Calculated properties

## TiMoIr3Co3 in Pm
PBE results
electronic density of states near the Fermi level (within about 0.4 eV): 0.866 states/eV per atom

## LaFeSi in P4/nmm, neutral Fe interstitial, 24-atom cell
PBEsol results
electronic density of states near the Fermi level (within about 0.4 eV): 0.887 states/eV per atom

## NbO, (110) film, about 8 Å thick
PBEsol results
computed electronic band gap: 0.00 eV

## dhcp palladium(0001) in No. 194, thickness t = 11.3 Å
PET-MAD-S 1.6 (machine-learned potential) results
surface energy γ: 1.53 J/m^2
experiment: Pd (fcc, Fm-3m): mean surface energy = 2.1 J/m²